Simulation summary

Task: estimate the r2SCAN+rVV10 shifted to the HSE06 gap result for K2TlRuBr6 (potassium thallium ruthenium bromide) in P-1.
Answer: computed absorption onset relative to the band gap 0.18 eV, photon energy at which the direct absorption coefficient reaches 10 μm⁻¹ 2.87 eV, direct absorption coefficient at 589 nm 6.8 per μm and theoretical maximum power conversion efficiency of a 0.5 μm thick solar cell from direct absorption 16.0 %

Task: estimate the r2SCAN shifted to the HSE06 gap result for ScCoH3 in Cmcm.
Answer: computed absorption onset relative to the band gap 0.47 eV, photon energy at which the direct absorption coefficient reaches 10 μm⁻¹ 1.25 eV, direct absorption coefficient at 589 nm 47 per μm and theoretical maximum power conversion efficiency of a 0.5 μm thick solar cell from direct absorption 10.4 %

Task: estimate the r2SCAN+rVV10 shifted to the HSE06 gap result for LaIn2PuTe4 (lanthanum indium plutonium telluride) in P2/m.
Answer: computed absorption onset relative to the band gap 0.27 eV, photon energy at which the direct absorption coefficient reaches 10 μm⁻¹ 2.15 eV, direct absorption coefficient at 589 nm 9.0 per μm and theoretical maximum power conversion efficiency of a 0.5 μm thick solar cell from direct absorption 16.5 %

Q: What does r2SCAN shifted to the HSE06 gap give for Nd2MgIrO6 in P21/c (remark: 4f levels left out)?
A: The computed absorption onset relative to the band gap is 0.01 eV, the photon energy at which the direct absorption coefficient reaches 10 μm⁻¹ is 1.58 eV, the direct absorption coefficient at 589 nm is 22 per μm and the theoretical maximum power conversion efficiency of a 0.5 μm thick solar cell from direct absorption is 25.3 %.

Task: estimate the r2SCAN+rVV10 shifted to the HSE06 gap result for K3Sc2SbTe6 in C2/m.
Answer: computed absorption onset relative to the band gap 0.16 eV, photon energy at which the direct absorption coefficient reaches 10 μm⁻¹ 2.30 eV, direct absorption coefficient at 589 nm 0.00 per μm and theoretical maximum power conversion efficiency of a 0.5 μm thick solar cell from direct absorption 15.3 %

Task: estimate the r2SCAN+rVV10 shifted to the HSE06 gap result for CaGa6Te10 (calcium gallium telluride) in C2.
Answer: computed absorption onset relative to the band gap 0.26 eV, photon energy at which the direct absorption coefficient reaches 10 μm⁻¹ 2.65 eV, direct absorption coefficient at 589 nm 3.0 per μm and theoretical maximum power conversion efficiency of a 0.5 μm thick solar cell from direct absorption 20.6 %

Q: What does r2SCAN shifted to the HSE06 gap + SOC give for WSeS in P-6m2?
A: The computed absorption onset relative to the band gap is 0.73 eV, the photon energy at which the direct absorption coefficient reaches 10 μm⁻¹ is 2.22 eV, the direct absorption coefficient at 589 nm is 5.9 per μm and the theoretical maximum power conversion efficiency of a 0.5 μm thick solar cell from direct absorption is 15.1 %.

Q: What does r2SCAN shifted to the HSE06 gap give for BaAg2GeS4 in I222?
A: The computed absorption onset relative to the band gap is 1.37 eV, the photon energy at which the direct absorption coefficient reaches 10 μm⁻¹ is 3.58 eV, the direct absorption coefficient at 589 nm is 0.13 per μm and the theoretical maximum power conversion efficiency of a 0.5 μm thick solar cell from direct absorption is 5.9 %.

Q: What does r2SCAN+U shifted to the HSE06 gap give for SrYCr2O8 (strontium yttrium chromium oxide) in F222?
A: The computed absorption onset relative to the band gap is 0.25 eV, the photon energy at which the direct absorption coefficient reaches 10 μm⁻¹ is 1.77 eV, the direct absorption coefficient at 589 nm is 2.7 per μm and the theoretical maximum power conversion efficiency of a 0.5 μm thick solar cell from direct absorption is 16.5 %.

Q: What does r2SCAN+U shifted to the HSE06 gap give for Na3MnRh3O8 in R-3m?
A: The computed absorption onset relative to the band gap is 0.05 eV, the photon energy at which the direct absorption coefficient reaches 10 μm⁻¹ is 2.94 eV, the direct absorption coefficient at 589 nm is 0.00 per μm and the theoretical maximum power conversion efficiency of a 0.5 μm thick solar cell from direct absorption is 11.7 %.

Q: What does r2SCAN+rVV10 shifted to the HSE06 gap give for CsMgAsS3 in P21/m?
A: The computed absorption onset relative to the band gap is 0.47 eV, the photon energy at which the direct absorption coefficient reaches 10 μm⁻¹ is 2.87 eV, the direct absorption coefficient at 589 nm is 0.00 per μm and the theoretical maximum power conversion efficiency of a 0.5 μm thick solar cell from direct absorption is 10.0 %.

Task: estimate the r2SCAN shifted to the HSE06 gap result for K2Pu2O7 (potassium plutonium oxide) in C2/c.
Answer: computed absorption onset relative to the band gap 0.08 eV, photon energy at which the direct absorption coefficient reaches 10 μm⁻¹ 2.20 eV, direct absorption coefficient at 589 nm 1.1 per μm and theoretical maximum power conversion efficiency of a 0.5 μm thick solar cell from direct absorption 19.8 %

Q: What does r2SCAN shifted to the HSE06 gap give for Ba8Cr3N8 (barium chromium nitride) in C2/m?
A: The computed absorption onset relative to the band gap is 0.05 eV, the photon energy at which the direct absorption coefficient reaches 10 μm⁻¹ is 0.66 eV, the direct absorption coefficient at 589 nm is 15 per μm and the theoretical maximum power conversion efficiency of a 0.5 μm thick solar cell from direct absorption is 5.8 %.

Q: What does r2SCAN shifted to the HSE06 gap + SOC give for Tl3Mg2SbS6 in C2/m?
A: The computed absorption onset relative to the band gap is 0.07 eV, the photon energy at which the direct absorption coefficient reaches 10 μm⁻¹ is 1.87 eV, the direct absorption coefficient at 589 nm is 11 per μm and the theoretical maximum power conversion efficiency of a 0.5 μm thick solar cell from direct absorption is 13.6 %.

Q: What does r2SCAN+rVV10 shifted to the HSE06 gap give for ordered PbSe0.5S0.5 in R-3m?
A: The computed absorption onset relative to the band gap is 0.19 eV, the photon energy at which the direct absorption coefficient reaches 10 μm⁻¹ is 1.88 eV, the direct absorption coefficient at 589 nm is 17 per μm and the theoretical maximum power conversion efficiency of a 0.5 μm thick solar cell from direct absorption is 21.8 %.

Task: estimate the r2SCAN+U shifted to the HSE06 gap result for Sr2CrMoO6 (strontium chromium molybdenum oxide) in P21/c.
Answer: computed absorption onset relative to the band gap 0.69 eV, photon energy at which the direct absorption coefficient reaches 10 μm⁻¹ 1.63 eV, direct absorption coefficient at 589 nm 3.3 per μm and theoretical maximum power conversion efficiency of a 0.5 μm thick solar cell from direct absorption 14.2 %

Q: What does r2SCAN shifted to the HSE06 gap give for FePa2S6 (iron protactinium sulfide) in P21/c?
A: The computed absorption onset relative to the band gap is 0.06 eV, the photon energy at which the direct absorption coefficient reaches 10 μm⁻¹ is 1.47 eV, the direct absorption coefficient at 589 nm is 32 per μm and the theoretical maximum power conversion efficiency of a 0.5 μm thick solar cell from direct absorption is 31.4 %.

Task: estimate the r2SCAN+rVV10 shifted to the HSE06 gap result for CsSmZnTe3 (cesium samarium zinc telluride) in Cmcm (remark: 4f levels left out).
Answer: computed absorption onset relative to the band gap 0.16 eV, photon energy at which the direct absorption coefficient reaches 10 μm⁻¹ 2.74 eV, direct absorption coefficient at 589 nm 0.061 per μm and theoretical maximum power conversion efficiency of a 0.5 μm thick solar cell from direct absorption 16.9 %

Q: What does r2SCAN shifted to the HSE06 gap give for Li2ErSbS4 in P2/m (remark: 4f levels left out)?
A: The computed absorption onset relative to the band gap is 0.46 eV, the photon energy at which the direct absorption coefficient reaches 10 μm⁻¹ is 3.13 eV, the direct absorption coefficient at 589 nm is 0.00 per μm and the theoretical maximum power conversion efficiency of a 0.5 μm thick solar cell from direct absorption is 9.7 %.

Q: What does r2SCAN+U shifted to the HSE06 gap give for CuFeAu2O6 (copper iron gold oxide) in C2/c?
A: The computed absorption onset relative to the band gap is 0.08 eV, the photon energy at which the direct absorption coefficient reaches 10 μm⁻¹ is 1.66 eV, the direct absorption coefficient at 589 nm is 21 per μm and the theoretical maximum power conversion efficiency of a 0.5 μm thick solar cell from direct absorption is 30.6 %.

Task: estimate the r2SCAN shifted to the HSE06 gap result for Mg2InSbN4 in Pmn21.
Answer: computed absorption onset relative to the band gap 0.05 eV, photon energy at which the direct absorption coefficient reaches 10 μm⁻¹ 3.23 eV, direct absorption coefficient at 589 nm 0.00 per μm and theoretical maximum power conversion efficiency of a 0.5 μm thick solar cell from direct absorption 16.3 %

Task: estimate the r2SCAN+rVV10 shifted to the HSE06 gap result for ordered GeTe0.8S0.2 in Imm2.
Answer: computed absorption onset relative to the band gap 0.28 eV, photon energy at which the direct absorption coefficient reaches 10 μm⁻¹ 1.11 eV, direct absorption coefficient at 589 nm 110 per μm and theoretical maximum power conversion efficiency of a 0.5 μm thick solar cell from direct absorption 14.6 %

Task: estimate the r2SCAN+rVV10 shifted to the HSE06 gap result for Sr3AlP3 in Cmce.
Answer: computed absorption onset relative to the band gap 0.23 eV, photon energy at which the direct absorption coefficient reaches 10 μm⁻¹ 2.51 eV, direct absorption coefficient at 589 nm 1.7 per μm and theoretical maximum power conversion efficiency of a 0.5 μm thick solar cell from direct absorption 19.6 %

Task: estimate the r2SCAN+rVV10 shifted to the HSE06 gap result for TaHSeS in R3m.
Answer: computed absorption onset relative to the band gap 0.31 eV, photon energy at which the direct absorption coefficient reaches 10 μm⁻¹ 3.23 eV, direct absorption coefficient at 589 nm 0.00 per μm and theoretical maximum power conversion efficiency of a 0.5 μm thick solar cell from direct absorption 6.1 %

Q: What does r2SCAN+rVV10 shifted to the HSE06 gap give for CsK2OI in P4/mmm?
A: The computed absorption onset relative to the band gap is 0.55 eV, the photon energy at which the direct absorption coefficient reaches 10 μm⁻¹ is 4.57 eV, the direct absorption coefficient at 589 nm is 0.75 per μm and the theoretical maximum power conversion efficiency of a 0.5 μm thick solar cell from direct absorption is 18.8 %.

Task: estimate the r2SCAN shifted to the HSE06 gap result for Sr2La6Cu3IrO16 in C2/m.
Answer: computed absorption onset relative to the band gap 0.38 eV, photon energy at which the direct absorption coefficient reaches 10 μm⁻¹ 2.28 eV, direct absorption coefficient at 589 nm 3.4 per μm and theoretical maximum power conversion efficiency of a 0.5 μm thick solar cell from direct absorption 20.6 %

Task: estimate the r2SCAN+rVV10 shifted to the HSE06 gap result for BaAgPuTe3 in Cmcm.
Answer: computed absorption onset relative to the band gap 0.56 eV, photon energy at which the direct absorption coefficient reaches 10 μm⁻¹ 2.02 eV, direct absorption coefficient at 589 nm 12 per μm and theoretical maximum power conversion efficiency of a 0.5 μm thick solar cell from direct absorption 18.5 %

Task: estimate the r2SCAN shifted to the HSE06 gap result for Li4Sc3AlSe8 (lithium scandium aluminum selenide) in R-3m.
Answer: computed absorption onset relative to the band gap 0.49 eV, photon energy at which the direct absorption coefficient reaches 10 μm⁻¹ 2.84 eV, direct absorption coefficient at 589 nm 1.0 per μm and theoretical maximum power conversion efficiency of a 0.5 μm thick solar cell from direct absorption 21.5 %

Task: estimate the r2SCAN+rVV10 shifted to the HSE06 gap result for C11H11N5O5 in P-1.
Answer: computed absorption onset relative to the band gap 0.14 eV, photon energy at which the direct absorption coefficient reaches 10 μm⁻¹ 3.84 eV, direct absorption coefficient at 589 nm 0.00 per μm and theoretical maximum power conversion efficiency of a 0.5 μm thick solar cell from direct absorption 8.2 %

Task: estimate the r2SCAN shifted to the HSE06 gap result for TcPO5 in C2/c.
Answer: computed absorption onset relative to the band gap 0.05 eV, photon energy at which the direct absorption coefficient reaches 10 μm⁻¹ 1.30 eV, direct absorption coefficient at 589 nm 15 per μm and theoretical maximum power conversion efficiency of a 0.5 μm thick solar cell from direct absorption 31.2 %

Q: What does r2SCAN shifted to the HSE06 gap give for UB12H12 in P31c?
A: The computed absorption onset relative to the band gap is 0.07 eV, the photon energy at which the direct absorption coefficient reaches 10 μm⁻¹ is 1.58 eV, the direct absorption coefficient at 589 nm is 22 per μm and the theoretical maximum power conversion efficiency of a 0.5 μm thick solar cell from direct absorption is 29.5 %.

Task: estimate the r2SCAN shifted to the HSE06 gap result for LiCuPu2O2Se2 in P-4m2.
Answer: computed absorption onset relative to the band gap 0.02 eV, photon energy at which the direct absorption coefficient reaches 10 μm⁻¹ 1.99 eV, direct absorption coefficient at 589 nm 22 per μm and theoretical maximum power conversion efficiency of a 0.5 μm thick solar cell from direct absorption 23.3 %